CdMg2S3 [Cc] was studied in rev-vdW-DF2 (remark: doubtful: it includes the strain energy of another functional's geometry), where its E_form equals -1.26 eV per atom.
MnFe2Ni3 [P2/m] was studied in PBEsol, where its E_form equals -0.01 eV per atom.
K2TlAsCl6 [R3] was studied in rSCAN (remark: doubtful: it includes the strain energy of another functional's geometry), where its E_form equals -1.41 eV per atom.
CaNiSi [P4/nmm] was studied in PBEsol, where its E_form equals -0.61 eV per atom.
ScCuSSe [P3m1] was studied in PBEsol, where its E_form equals -1.21 eV per atom.
SrAuAg [P-6m2] was studied in rSCAN (remark: doubtful: it includes the strain energy of another functional's geometry), where its E_form equals -0.55 eV per atom.
Within SOGGA, SnO2 [I4/m] is found to have an E_form of -1.69 eV per atom. As measured, SnO2 (tetragonal, P42/mnm) has a formation enthalpy of -580.7 kJ/mol, or -2.006 eV/atom (298 K).
Within MS0, ZnPdAu6 [I4/mmm] is found to have an E_form of -0.14 eV per atom.
Within PBEsol, TiMo2SiC4 [P3m1] is found to have an E_form of 0.13 eV per atom.
Sc2HfN3 [I4/mmm] was studied in rVV10 (remark: doubtful: it includes the strain energy of another functional's geometry), where its E_form equals -2.02 eV per atom.
Within HSE06, TlAlPAs [Cm] is found to have an E_form of -0.26 eV per atom.
Hf3TaC4 [P4/mmm] was studied in HSE06, where its E_form equals -1.00 eV per atom.
Within PBEsol, BaYZn2Ge2 [P-3m1] is found to have an E_form of -0.60 eV per atom.
Within r2SCAN, Ta3Fe3Ni3AlGa2 [Imm2] is found to have an E_form of -0.29 eV per atom.
YAgTe2 [P3m1] was studied in PBEsol, where its E_form equals -0.87 eV per atom.
ordered PbSe0.2Te0.8 [R-3m] was studied in SevenNet-0 (machine-learned potential), where its E_form equals -0.46 eV per atom.
CaCoMnGe2 [I-4m2] was studied in mBEEF (remark: doubtful: it includes the strain energy of another functional's geometry), where its E_form equals -0.39 eV per atom.
Within PET-OMat-S (machine-learned potential), TiRe3S6Te2 [P3m1] (remark: doubtful: it includes the strain energy of another functional's geometry) is found to have an E_form of -0.37 eV per atom.
Ga4Al2BP7 [R3m] was studied in LDA (remark: doubtful: it includes the strain energy of another functional's geometry), where its E_form equals -0.35 eV per atom.
ZrMoSe2Te2 [P2/m] was studied in r²SCAN+rVV10, where its E_form equals -0.77 eV per atom.
Within RPA@r²SCAN, TaW2S2Se4 [P3m1] is found to have an E_form of -0.61 eV per atom.
LiSr2PO [P4/mmm] was studied in PBEsol, where its E_form equals -1.67 eV per atom.
Au2CuZn [P4/mmm] was studied in r2SCAN, where its E_form equals -0.14 eV per atom.
Within r²SCAN+D4, CdZn5SSe5 [Pm] (remark: doubtful: it includes the strain energy of another functional's geometry) is found to have an E_form of -0.84 eV per atom.
Within HSE06, Hf5Mo [Cmmm] is found to have an E_form of 0.03 eV per atom.
Within rev-vdW-DF2, Ag2ZnTiTe4 [I-4] (remark: doubtful: it includes the strain energy of another functional's geometry) is found to have an E_form of -0.26 eV per atom.
Au2Cu3In [P-6m2] was studied in PBEsol, where its E_form equals 0.13 eV per atom.
In3B2P2As3 [R3m] was studied in HSE06, where its E_form equals 0.13 eV per atom.
Within RPA@r²SCAN, Sr2CuO4 [I4/mmm] is found to have an E_form of -1.97 eV per atom.
ZrPtS4 [Cm] was studied in HSE06+D3(BJ), where its E_form equals -0.91 eV per atom.
ZnHg4Se4Te [I-4m2] was studied in r²SCAN+SOC (remark: doubtful: it includes the strain energy of another functional's geometry), where its E_form equals -0.36 eV per atom.
Mg3ZnO4 [Imm2] was studied in PBEsol, where its E_form equals -2.40 eV per atom.